Cs2CdClI3 (space group #71) by PET-OMat-S (machine-learned potential) -> shear modulus (Hill average) 6.28 GPa, Young's modulus (Hill average) 15.97 GPa, Poisson's ratio (Hill average) 0.272, longitudinal speed of sound in a polycrystal 2.207 km/s, transverse speed of sound in a polycrystal 1.236 km/s, elastic Debye temperature 114.4 K
C4H4O2 (space group #4) by r²SCAN0 -> calculated band gap 6.00 eV
FeMnCo2Pt8 (space group P-31m), on the lattice of FeMnCo2Ni8 by PBEsol (remark: doubtful: the cells may be in different spin or electronic states, so their differences needn't come from the stated change) -> magnetic moment 0.26 μB/atom
Sc5GeSeS4 (space group C2/m), +3.6% biaxial strain in the (010) plane by PBEsol -> density of states within about 0.4 eV of the Fermi level 0.237 states/eV per atom, energy relative to the unstrained cell 27.72 meV/atom, mean in-plane stress, positive in tension 5.776 GPa